Task: estimate the RPBE result for a (201)-oriented surface of ScTi<sub>3</sub>N<sub>4</sub> (Cmmm).
Answer: adsorption energy of H by RPBE 0.37 eV

Q: What does RPBE give for the (010) surface of Na2PdPtCuAg (P21/m) (remark: relaxed again to a volume 8% larger than its try's)?
A: The adsorption energy of H by RPBE is -0.44 eV, the adsorption energy of OH by RPBE is -0.05 eV and the adsorption energy of H less that of OH by RPBE is -0.39 eV.

Task: estimate the RPBE result for a (10-10)-oriented surface of ordered Hf<sub>0.5</sub>Ti<sub>0.5</sub>N (P6<sub>3</sub>/mmc) (slab: large).
Answer: adsorption energy of H by RPBE -0.51 eV

Task: estimate the RPBE result for Pd9Te4 (P21/c).
Answer: adsorption energy of H by RPBE -0.24 eV

Q: What does RPBE give for the (201) surface of Ta3GaGe5 (C2) (slab: large)?
A: The adsorption energy of H by RPBE is -0.21 eV, the adsorption energy of N by RPBE is -0.77 eV and the adsorption energy of H less that of N by RPBE is 0.56 eV.

Q: What does RPBE give for a (010)-oriented surface of Fe<sub>2</sub>Co<sub>3</sub>NiGaSi (Pmn2<sub>1</sub>)?
A: The adsorption energy of H by RPBE is -0.55 eV, the adsorption energy of OH by RPBE is -0.08 eV and the adsorption energy of H less that of OH by RPBE is -0.47 eV.

Task: estimate the RPBE result for a (001)-oriented surface of Zr<sub>2</sub>WCd<sub>2</sub> (I4/mmm) (slab: large).
Answer: adsorption energy of H by RPBE 0.00 eV, adsorption energy of N by RPBE 0.20 eV and adsorption energy of H less that of N by RPBE -0.21 eV

Task: estimate the RPBE result for the (001) surface of Ba3Sn2RuO9 (P4/mmm).
Answer: adsorption energy of H by RPBE -0.74 eV

Q: What does RPBE give for the (0001) surface of RePt2 (P63/mmc)?
A: The adsorption energy of H by RPBE is -0.26 eV, the adsorption energy of CO by RPBE is -1.19 eV and the adsorption energy of H less that of CO by RPBE is 0.93 eV.

Q: What does RPBE give for the (111) surface of LaNi7Pt48Zn7Al (F-43m)?
A: The adsorption energy of H by RPBE is -0.34 eV, the adsorption energy of OH by RPBE is -0.31 eV and the adsorption energy of H less that of OH by RPBE is -0.03 eV.

Q: What does RPBE give for a (110)-oriented surface of B2 CoGa (slab: large)?
A: The adsorption energy of H by RPBE is -0.29 eV, the adsorption energy of S by RPBE is -1.24 eV and the adsorption energy of H less that of S by RPBE is 0.95 eV.

Q: What does RPBE give for RhPtSb<sub>2</sub> (Pnnm)?
A: The adsorption energy of H by RPBE is -0.11 eV, the adsorption energy of S by RPBE is 0.02 eV and the adsorption energy of H less that of S by RPBE is -0.14 eV.